Simulation summary

PBEsol run on CsCl-type strontium telluride finished: volume = 32.4 Å3/atom